Computed values

1. Al3NPAs (space group P3m1), under uniaxial strain of +2% in the [1-100] direction, other dimensions fixed: r²SCAN strain energy per atom 2.753 meV per atom, applied uniaxial stress (σ > 0 for tension) 2.254 GPa
2. HgZn7S6Te2 (space group P3m1), +3% biaxial strain in the (0001) plane, other dimensions held: Stillinger-Weber (force field) strain energy per atom 30.20 meV per atom, direction-averaged in-plane stress σ_ip (positive for tension) 6.459 GPa
3. GaBr2I (space group P63/mmc), -0.5% biaxial strain in the (11-20) plane: LDA (remark: doubtful: it relaxed to a cell whose proportions differ from the given one's by over 8%) strain energy per atom 0.169 meV per atom, direction-averaged in-plane stress σ_ip (positive for tension) -0.143 GPa
4. Ga2Te5 (space group I4/m), ε_biax = -2.4% in the (001) plane: r²SCAN strain energy per atom 5.230 meV per atom, direction-averaged in-plane stress σ_ip (positive for tension) -1.097 GPa
5. NiRh3Ca2 (space group R-3m), uniaxial strain ε = +1% along [1-100]: PET-OMat-S (machine-learned potential) strain energy per atom 0.762 meV per atom, applied uniaxial stress (σ > 0 for tension) 1.425 GPa
6. NaSrAlH6 (space group F-43m), +4.5% shear strain between [001] and [110]: r²SCAN strain energy per atom 1.873 meV per atom, shear component of the stress tensor 1.185 GPa
7. Zn3CuTe4 (space group P-43m), +2% biaxial (110) strain at constant perpendicular cell length: HSE06 strain energy per atom 7.312 meV per atom, direction-averaged in-plane stress σ_ip (positive for tension) 1.958 GPa
8. TiSrO3 (space group R-3), +3% biaxial (10-10) strain at constant perpendicular cell length: PET-OMAD-S+D3(BJ) (machine-learned potential) strain energy per atom 18.68 meV per atom, direction-averaged in-plane stress σ_ip (positive for tension) 7.444 GPa
9. ordered In0.75Al0.25N (space group P-43m), ε_biax = +2% in the (001) plane: GFN1-xTB (tight binding) strain energy per atom 4.096 meV per atom, direction-averaged in-plane stress σ_ip (positive for tension) 2.058 GPa
10. Ti3Si4C7 (space group R3m), +2% biaxial strain in the (10-10) plane: PET-OMat-S (machine-learned potential) strain energy per atom 11.10 meV per atom, direction-averaged in-plane stress σ_ip (positive for tension) 7.369 GPa
11. rhombohedral NbKO3, uniaxial strain ε = -0.75% along [1-100]: GGA-PBEsol strain energy per atom 0.311 meV per atom, applied uniaxial stress (σ > 0 for tension) -0.940 GPa
12. MgSiO3 post-perovskite (space group Cmcm), +1% uniaxial strain along [010]: GGA-PBEsol strain energy per atom 0.964 meV per atom, applied uniaxial stress (σ > 0 for tension) 3.771 GPa
13. ordered BaSn0.5Ge0.5 (space group Amm2), ε_biax = +2.25% in the (001) plane: MACE-MPA-0 (machine-learned potential) strain energy per atom 7.577 meV per atom, direction-averaged in-plane stress σ_ip (positive for tension) 1.431 GPa
14. CuBa2O2F (space group R-3m), ε_biax = +2% in the (0001) plane: SevenNet-l3i5 (machine-learned potential) strain energy per atom 3.072 meV per atom, direction-averaged in-plane stress σ_ip (positive for tension) 1.046 GPa
15. ordered BeSe0.5Te0.5 (space group I-42d), ε_biax = +1.5% in the (100) plane: GGA-PBEsol strain energy per atom 3.215 meV per atom, direction-averaged in-plane stress σ_ip (positive for tension) 1.740 GPa
16. beta-SeO2, ε_biax = -1.6% in the (001) plane: optB88-vdW strain energy per atom 2.029 meV per atom, direction-averaged in-plane stress σ_ip (positive for tension) -1.293 GPa